C$_{4}$F$_{12}$O$_{5}$Sb$_{2}$ (C2/c, No. 15), under an applied pressure of 4 GPa; PET-MAD-S 1.6+D3(BJ) (machine-learned potential); lowest optical phonon frequency at Γ (imaginary shown as negative): 42.61 1/cm
Pt3Ni3Mg2 (Pmmm); SevenNet-0 (machine-learned potential); lowest optical phonon frequency at Γ (imaginary shown as negative): 64.97 1/cm
InAs (P6$_{3}$mc, No. 186), at the lattice parameters of InSb; DFT (LDA); lowest optical phonon frequency at Γ (imaginary shown as negative): 48.22 1/cm
Nb6GaPt (Pm-3); SevenNet-0 (machine-learned potential); lowest optical phonon frequency at Γ (imaginary shown as negative): 98.34 1/cm
C8H7BrO2 (P-1), at 4 GPa; PET-OMat-S+D3(BJ) (machine-learned potential); lowest optical phonon frequency at Γ (imaginary shown as negative): 73.19 1/cm
TiPdHg$_{2}$ (P4/mmm, No. 123); PET-OMat-S (machine-learned potential) (remark: not the ground state); lowest optical phonon frequency at Γ (imaginary shown as negative): 20.00 1/cm
MnRuGe (P6$_{3}$/mmc, No. 194); DFT-r2SCAN (remark: doubtful); lowest optical phonon frequency at Γ (imaginary shown as negative): -73.25 1/cm
YCuC (P4$_{2}$/mmc, No. 131); DFT-PBEsol; lowest optical phonon frequency at Γ (imaginary shown as negative): 73.30 1/cm
6H-Ba$_{4}$Ta$_{2}$O$_{9}$ (P6$_{3}$/m, No. 176); DFT-PBEsol; lowest optical phonon frequency at Γ (imaginary shown as negative): 37.46 1/cm; mean electronic dielectric constant ε$_{∞}$: 3.944; directionally averaged long-wavelength refractive index: 1.986; double refraction (n$_{e}$ − n$_{o}$): -0.124
ZrTiCo2 (Fm-3m); DFT-PBEsol; lowest optical phonon frequency at Γ (imaginary shown as negative): 132.0 1/cm
Cs$_{2}$PbCl$_{4}$ (C2/m, No. 12); WC; lowest optical phonon frequency at Γ (imaginary shown as negative): 41.47 1/cm
HgSnGePAs (Pm, No. 6); DFT-PBEsol; lowest optical phonon frequency at Γ (imaginary shown as negative): 32.47 1/cm
Y$_{3}$Tl (Pm$\bar{3}$m, No. 221), ε$_{biax}$ = -0.75% in the (111) plane; DFT-HSE06; lowest optical phonon frequency at Γ (imaginary shown as negative): 78.92 1/cm
Mo2TiSiC4 (P3m1); PET-MAD-S 1.6 (machine-learned potential); lowest optical phonon frequency at Γ (imaginary shown as negative): 83.49 1/cm
HfTi2SiC4 (P3m1); PET-OMAD-S (machine-learned potential); lowest optical phonon frequency at Γ (imaginary shown as negative): 62.59 1/cm
Sr3NbFe2Se9 (P-3m1); DFT-PBEsol; lowest optical phonon frequency at Γ (imaginary shown as negative): -79.55 1/cm